Formula & Symmetry & Case & Theory & Remark & Result \\
\hline
the aqueous oxidation of the Ge-H bond of GeH2(GeH3)-H (a cluster model of germanium) by H2O2 with HCl & - & 3 further explicit waters, etchant at 1 mol/L, its parts already together, one-step oxidation & ωB97M-V/SMD//B3LYP-D4 & this method missed its lab check & electronic energy change on forming the reactant complex from the isolated reactants -21.4 kJ mol⁻¹; ΔE$_{elec}$ of the product complex vs. separated reactants -409.5 kJ mol⁻¹ \\
Mo(110)-(2×1) with 0.5 ML of O in threefold hollow sites & - & surface O atom (bonded to 3 Mo, and to Si of the adsorbate; 0.2 Å above the adsorbate-free surface's top heavy atom) beside reacted SiH2(NHtBu)2 (split into C8H21N2Si (on O) and H (on Mo)), coverage = 0.55/nm2 & r²SCAN+rVV10 & other products may be lower & shortest O-Mo bond distance 2.11 Å; largest bond length d(O–Mo) 2.24 Å; substrate–adsorbate bond distance d(O–Si) 1.68 Å \\
step MoI$_4$* + SiI$_3$* → MoI$_3$* + SiI$_4$* on the Si-terminated (10$\bar{1}$1) facet of hexagonal MoSi$_2$ & - & - & RPBE//rev-vdW-DF2 & this method puts whole depositions too far uphill; the surface itself rearranges; an adsorbate has partly split & ΔE$_{rxn}$ (species adsorbed separately) 0.29 eV \\
OH-terminated α-cristobalite SiO$_2$(101) bearing 4.9 single Si–OH groups per square nanometer & - & C atom (in C4H10InO3; bonded to 2 H, O and C) of the adsorbed product of the step O-InEt2* + O3 → O-InEt(OOOEt)* (earlier: InEt3 binds at O-H and loses Et as C2H6), coverage = 0.61/nm2 & r²SCAN ΔSCF on r²SCAN+rVV10 geometries & its lab check passed, but had no case like this; the product may have lower forms & E$_B$(C 1s) (adsorbate-free surface E$_{vac}$ = 0, calibrated to one experimental line) 291.89 eV \\
amorphous ternary oxide containing indium and zinc in a mole ratio of 5 to 1 & - & Zn atom (bonded to 5 O; to 4 O without the defect; 3.32 Å from the defect) at interstitial H (charge -1; as a hydroxyl; nearest metals In at 2.7 Å, In at 2.7 Å, In at 2.9 Å, In at 3.3 Å and In at 3.3 Å) & r²SCAN & not checked against measurements; a learned potential made the glass; metals trap two of the electrons, and in HSE06 such forms are almost never as stable as charge +1; includes a lasting rearrangement of the glass; without the cell's charged background, about 0.2 eV higher per unit of positive charge; with the core hole its sign may differ & initial-state ΔBE(Zn 1s) vs. the Zn mean in the defect-free film -0.30 eV; initial-state contribution to the Zn 1s binding energy shift, referenced to the same atom with no defect present -0.22 eV \\
4H-SiC & - & Al$_\text{Si}$–F$_\text{C}$ center, 4H polytype, charge +1, spin 1/2, on the hexagonal site of Si and the quasi-cubic site of C, about Cs symmetry, nucleus: Si with 4 C at 1.84 to 1.90 Å, 3.15 Å from the atom with the most spin & HSE & this charge is never the stable one; the isotropic part lacks core polarization & smallest-magnitude principal value of the ²⁹Si hyperfine tensor -92.6 MHz; ²⁹Si hyperfine parameter A$_2$ (principal values ordered by magnitude) -93.0 MHz; ²⁹Si A-tensor eigenvalue of greatest magnitude -97.6 MHz \\
single Ti adatom on clean InAs(110) & - & - & r²SCAN+rVV10 & this method missed its lab check on metal adatoms; the adatom is metastable, as it's lower once it enters or rearranges the surface; it lies within the top layers, so is no ordinary adatom; functionals disagree on its spin & atomic adsorption energy with respect to the isolated atom (negative means binding) -3.468 eV \\
amorphous Ga-Zn oxide (Ga:Zn = 5:1) & - & Ga atom (neighbours O at 1.83, 1.83, 1.84 and 1.85 Å; nearest metal Ga at 3.03 Å; 2.19 Å from the defect) at an O vacancy (charge +2; the missing O was bonded to 3 Ga; nearest metals Ga at 2.0 Å, Ga at 2.2 Å, Ga at 2.2 Å, Ga at 3.1 Å and Ga at 3.6 Å) & LAK on r²SCAN geometries & such values missed their lab check; a learned potential made the glass & NQCC C_Q for Ga-71 19.7 MHz; quadrupolar asymmetry parameter η$_Q$ 0.25 \\
W_Ga-H complex near the a-SiO$_2$/a-InGaZnO$_4$ interface & - & distance from interface 1 into the amorphous InGaZnO$_4$: 0.3 Å & TASK & one site in one model; shallow levels aren't counted; the passivant doesn't stay bonded at the defect; its depth differs with its charge & q(E$_F$ = E$_{VBM}$), a-InGaZnO$_4$ 4 e; defect charge state with the Fermi level at the conduction band edge of amorphous InGaZnO$_4$ 2 e \\
cubic Ni & Fm$\bar{3}$m & [100] tensile deformation with full transverse and shear relaxation & GGA-PBEsol & past the first instability in PBEsol & net magnetic moment M per 1-atom cell at tensile strain ε = 15% 0.63 Bohr magnetons; net magnetic moment M per 1-atom cell at tensile strain ε = 17.5% 0.61 Bohr magnetons; net magnetic moment M per 1-atom cell at tensile strain ε = 20% 0.59 Bohr magnetons; net magnetic moment M per 1-atom cell at tensile strain ε = 22.5% 0.58 Bohr magnetons; net magnetic moment M per 1-atom cell at tensile strain ε = 25% 0.58 Bohr magnetons; net magnetic moment M per 1-atom cell at tensile strain ε = 27.5% 0.57 Bohr magnetons \\
polar orthorhombic Pca2₁ HfO$_2$ with an O vacancy at the 180° domain wall on (010) & - & with the tetragonal pattern kept and the polar layers in register, at -1% biaxial strain across the polar axis, charge 0, defect at (0.25, 0.25, 0.25) of the non-polar parent's cell, 4-fold O site, one defect per 53 Å² of wall & PBEsol on r²SCAN+rVV10 geometries & not checked against measurements & defect-to-DW binding energy (positive means attraction) -0.002 eV; abs(ΔE) between the two domains 0.000 eV \\
Ge atom occupying an Hf site in amorphous Hf$_{41}$Si$_{11}$N$_{48}$ & - & site average & PBEsol on r²SCAN geometries & not checked against measurements; a learned potential made the glass; some hops end in hardly any well; sites were chosen for an easy hop of the host's atom & vacancy exchange barrier with a neighboring Hf vacancy 0.62 eV \\
step CH$_3$CCH$_2$* → CH$_3$C* + CH$_2$* on the θ phase of CuAl$_2$, (101) facet, Al/Cu-terminated & - & - & harmonic transition-state theory on rev-vdW-DF2 & this method missed its lab check on barriers & log10 of the forward rate constant in s⁻¹ at 200 °C -3.1; log10 of the forward rate constant in s⁻¹ at 300 °C -0.3; log10 of the forward rate constant in s⁻¹ at 400 °C 1.6; log10 of the reverse rate coefficient in s⁻¹ per surface site at 300 °C, for unit coverages of the reacting species 7.5 \\
monoclinic ZrO$_2$ & - & F$_\text{O}$–Nb$_\text{Zr}$ center, 0 charge state, total spin 1, O site with 3 bonds to Zr averaging 2.09 Å, approximate point group C1 & HSE & - & total fluorine spin population 0.06 electrons; total niobium spin population 1.50 electrons; total oxygen spin population 0.35 electrons; total zirconium spin population 0.09 electrons \\
(010)-oriented monoclinic HfO$_2$ between two (001)-oriented TiN electrodes & - & added O atom (bonded to 5 Ti at 2.09 to 2.22 Å; 2.3 Å into the electrode from the electrode's outer plane) at interstitial O (2.3 Å into the electrode from the electrode's outer plane) in a stack & LAK ΔSCF on r²SCAN geometries & atoms' shifts narrowly missed their lab check; one small model of the interface; the stack has a lower, rebuilt form; includes a wider rearrangement of the stack; atoms move off their sites; the shift's zero is unsure by a few tenths of an eV; includes this model's interface dipole & oxygen 1s core-electron binding energy relative to its average between 3 and 5.5 Å from the metal in defect-free monoclinic HfO$_2$(010) -0.40 eV \\
Hf$_{0.5}$Zr$_{0.5}$O$_2$/SiO$_2$ on a (001)-oriented silicon substrate & - & Si atom (bonded to 1 O at 1.70 Å and 2 Si at 2.42 to 2.43 Å; 0.0 Å from the defect's centre; 0.1 Å into the Si from the Si/SiO2 interface at the channel's lower face) at a Si dangling bond (backed by two Si and one O) (charge -1; 0.1 Å into the Si from the Si/SiO2 interface at the channel's lower face) in a stack & PBEsol ΔSCF on HSE06 geometries & atoms' shifts narrowly missed their lab check; one small model of the interface; the frozen core made Si's shifts 12% too large in test molecules & Si 2p chemical shift relative to the same atom in the absence of the defect -1.37 eV; Si 2p ΔBE, initial-state part (with defect minus without, same atom) -1.04 eV; core-hole screening contribution to the Si 2p shift with respect to the same atom in the absence of the defect -0.33 eV \\
elementary step AlH(CH$_3$)$_2$* + NiCl$_2$* → AlH(CH$_3$)$_2$Cl* + NiCl* on Al-terminated Ni$_2$Al$_3$(10$\bar{1}$1) & - & - & harmonic transition-state theory on RPBE//rev-vdW-DF2 & - & log10(k$_f$/s⁻¹) at 200 °C, per site at unit coverages 6.0; log10(k$_f$/s⁻¹) at 300 °C, per site at unit coverages 7.1; log10(k$_f$/s⁻¹) at 400 °C, per site at unit coverages 7.8; log10 of the reverse rate coefficient in s⁻¹ per surface site at 300 °C, for unit coverages of the reacting species 7.1 \\
the gas-phase protolysis InF3 + CH3C(O)OH → In(CH3C(O)O)F2 + HF & - & - & ωB97M-V//ωB97X-D3(BJ) & - & heat of reaction ΔH at 298 K -70.1 kJ mol⁻¹; Gibbs free energy of reaction at 100 °C and 1 bar -60.1 kJ mol⁻¹; Gibbs free energy of reaction at 200 °C and 1 bar -57.3 kJ mol⁻¹; Gibbs free energy of reaction at 300 °C and 1 bar -54.5 kJ mol⁻¹; Gibbs free energy of reaction at 400 °C and 1 bar -51.8 kJ mol⁻¹ \\
Ir/Fe(100) (single adatom) & - & - & RPBE & - & energy change on exchange with a surface atom 0.029 eV \\
the aqueous oxidation of the Si-As bond of SiH2(OH)-AsH2 (a cluster model of arsenic-doped silicon) by H2O2 with HCl & - & 3 further explicit waters, etchant at 1 mol/L, its parts already together, multistep oxidation & PBE0-D3(BJ)/SMD//B3LYP-D4 & this method missed its lab check; the change with temperature is unreliable & log10 of the Eyring rate constant per bond (s⁻¹) at 80 °C and 1 M preassociated etchant 0.1 \\
uncovered (111) face of rhodium & - & O atom (in Cl3MoO; bonded to Mo) of the adsorbed product of the step MoOCl4 → MoOCl3* + Cl*, coverage = 1.01/nm2 & PBEsol ΔSCF on r²SCAN+rVV10 geometries & not checked against measurements; the product may have lower forms & O 1s binding energy shift relative to O bonded to Mo in gas-phase MoOCl$_4$ (work function of the adsorbate-free surface added) -3.84 eV \\
an extra B atom in amorphous W2N & - & in one cell, at the most stable site, with nearby atoms W 2.14, W 2.21, W 2.32, W 2.34, W 2.37, W 2.59, W 2.60 Å away, without zero-point energy & RPBE on rescaled r²SCAN geometries & not checked against measurements; a cell of the glass isn't fully settled; a learned potential made the glass & heat of solution per atom at the most favorable site, relative to α-rhombohedral B -1.01 eV \\
In_2 on clean C54 TiSi$_2$(001) & - & non-reacted adsorption configuration & RPBE & the same calculation in r2SCAN+rVV10 missed its lab check; rests on an intact structure that is metastable against reacting with the surface; the thin slab distorts; the surface is metastable, as it has a lower form & total energy difference, heaped or upright configuration minus flat-lying configuration 1.36 eV \\
amorphous InGaZnO4 of low density (5.53 g/cm³) & - & Ga atom (bonded to 4 O; 2.93 Å from the defect) at an O vacancy with one H 2.2 Å away (charge -1; as H on metal; the missing O was bonded to 2 In and 1 Ga; the metals nearest to the vacant site are In at 1.4 Å, In at 1.9 Å, Ga at 2.9 Å, Zn at 3.0 Å and Ga at 3.1 Å) & LAK on r²SCAN geometries & such values missed their lab check; a learned potential made the glass; it may ionize in a larger cell; metals trap two of the electrons, and in HSE06 such forms are almost never as stable as charge +1 & NQCC C_Q for Ga-71 14.6 MHz \\